Q: What does r2SCAN meta-GGA give for an O atom (bonded to 1 In, 1 Ga and 2 Zn; 2.99 Å from the defect) at an O vacancy holding one H (charge -1; as H on metal; the missing O was bonded to 1 Ga and 3 Zn; nearest metals Zn at 2.0 Å, Ga at 2.0 Å, In at 2.1 Å, Zn at 2.8 Å and Ga at 2.9 Å) in melt-quenched amorphous InGaZnO4 (quench rate 3 K/ps) (remark: not checked against measurements; a learned potential made the glass; metals trap two of the electrons, and in HSE06 such forms are almost never as stable as charge +1; without the cell's charged background, about 0.2 eV higher per unit of positive charge; with the core hole its sign may differ)?
A: The initial-state O 1s core-level shift (CLS) from the mean O binding energy in the defect-free film is 0.41 eV and the defect-induced initial-state shift in the O 1s binding energy of the same atom is -0.10 eV.